Simulation summary

We ran PBEsol on a neutral Cd vacancy (next to 1 S and 3 Se) in MgCdSSe [Pm] (32-atom cell, from the pure elements) and found that its formation energy is 3.50 eV.
We ran r2SCAN+D4 on a neutral Se-site vacancy (V_{Se}) (site 2 of 2) in Cd6SSe5 [#157] (36-atom supercell, elemental reference states) (remark: doubtful: it includes the strain energy of another functional's geometry) and found that its formation energy is 3.31 eV.
We ran PBEsol on a neutral Ni vacancy in Nb3Ni2 [I4/mmm] (25-atom cell, Nb-rich) and found that its formation energy is 1.57 eV.
We ran LDA on a neutral Au-on-In antisite defect (Au_{In}) in ordered TiPdAuIn0.5Al0.5 [#115] (32-atom supercell, elemental reference states) (remark: doubtful: it includes the strain energy of another functional's geometry) and found that its formation energy is 0.40 eV.
When a neutral Mo-on-Ni antisite defect (Mo_{Ni}) in Mo-Pt-Ni compound MoPtNi4 [#216] (24-atom supercell, elemental reference states) is calculated with MS0 (remark: doubtful: it includes the strain energy of another functional's geometry), the formation energy is 0.62 eV.
When neutral interstitial Be (Be_{i}) in beryllium mercury telluride (BeHg6Te7) [#146] (28-atom supercell, elemental reference states) is calculated with PBEsol, the formation energy is 1.15 eV.
When a neutral Ni-site vacancy (V_{Ni}) (8-fold site) in La-Pd-Ni compound LaPdNi4 [#65] (36-atom supercell, elemental reference states) is calculated with r²SCAN (remark: doubtful: a label or description may not fit the structure that was computed), the formation energy is 1.62 eV.
We ran SevenNet-l3i5 (machine-learned potential) on a neutral Zr-on-Sc antisite defect (Zr_{Sc}) in Sc-Hf-Zr compound ScHfZr6 [#38] (32-atom supercell, elemental reference states) and found that its formation energy is 0.07 eV.
We ran rev-vdW-DF2 on a neutral Au vacancy (site 1 of 3) in Sr2Au4Ge3As [P-4m2] (30-atom cell, from the pure elements) (remark: doubtful: it includes the strain energy of another functional's geometry) and found that its formation energy is 0.87 eV.
We ran SevenNet-l3i5 (machine-learned potential) on a neutral O interstitial in CdZnIn4O8 [C2/m] (28-atom cell, from the pure elements) and found that its formation energy is 1.50 eV.
We ran PBEsol on a neutral S-on-Se antisite defect (S_{Se}) (site 1 of 2) in ordered CdS0.25Se0.5Te0.25 [#28] (32-atom supercell, elemental reference states) and found that its formation energy is -0.12 eV.
When a neutral Te-on-Se antisite defect (Te_{Se}) (next to 4 Zn) in Zn5Hg2Se2Te5 [#1] (28-atom supercell, elemental reference states) is calculated with AM05 (remark: doubtful: it includes the strain energy of another functional's geometry), the formation energy is 0.35 eV.
When a neutral H interstitial in RbO4Br [Pnma] (48-atom cell, from the pure elements) is calculated with HSE06, the formation energy is -0.36 eV.
When a neutral Cr-site vacancy (V_{Cr}) (site 2 of 2) in barium chromium sulfide (Ba3Cr2S6) [#167] (44-atom supercell, elemental reference states) is calculated with r2SCAN+rVV10 (remark: not the ground state; doubtful: it includes the strain energy of another functional's geometry), the formation energy is 5.64 eV.
When a neutral O interstitial (O_{i}) in Sr-Au-Al compound Sr2Au2Al [#43] (30-atom supercell, elemental reference states) is calculated with r2SCAN+rVV10 (remark: doubtful: it includes the strain energy of another functional's geometry), the formation energy is -5.12 eV.
When a neutral O interstitial (O_{i}) in PdTi8Si2Sb4 [#5] (30-atom supercell, elemental reference states) is calculated with MS-B86bl (remark: doubtful: it includes the strain energy of another functional's geometry), the formation energy is -2.38 eV.
We ran mBEEF on a neutral Ir-site vacancy (V_{Ir}) in calcium iridium boride (Ca2IrB) [#160] (28-atom supercell, elemental reference states) (remark: doubtful: it includes the strain energy of another functional's geometry) and found that its formation energy is 2.05 eV.
When a neutral Te-on-Sc antisite defect (Te_{Sc}) (next to 1 Se, 2 Si and 3 Te) in ordered Sc3SiTe1.5Se0.5 [#2] (36-atom supercell, elemental reference states) is calculated with r²SCAN, the formation energy is 2.97 eV.
We ran HSE06 on a neutral Pd-on-Y antisite defect (Pd_{Y}) (8-fold site) in Y-Ir-Pd compound Y3Ir2Pd [#65] (24-atom supercell, elemental reference states) (remark: doubtful: it includes the strain energy of another functional's geometry) and found that its formation energy is 1.49 eV.
When a neutral Ge-site vacancy (V_{Ge}) (site 2 of 7) in ordered Ge0.875Si0.125 [#6] (32-atom cell, Si-rich growth conditions) is calculated with r²SCAN, the formation energy is 3.00 eV.
We ran HSE06 on a neutral F vacancy (site 1 of 3) in KTeOF3 [P21] (24-atom cell, from the pure elements) and found that its formation energy is 4.33 eV.
We ran PET-OMat-S (machine-learned potential) on a neutral As-on-S antisite defect (As_{S}) in Y8GeAs4S3 [#166] (32-atom supercell, elemental reference states) and found that its formation energy is 1.10 eV.
We ran MACE-MPA-0+D3(BJ) (machine-learned potential) on a neutral Ba-site vacancy (V_{Ba}) (site 1 of 2) in barium tungsten nitride (BaWN3) [#1] (30-atom supercell, elemental reference states) and found that its formation energy is 3.84 eV.
We ran r²SCAN on a neutral Sn-site vacancy (V_{Sn}) (site 1 of 2) in Ag-In-Sn compound Ag12InSn3 [#123] (32-atom supercell, elemental reference states) (remark: doubtful) and found that its formation energy is 0.50 eV.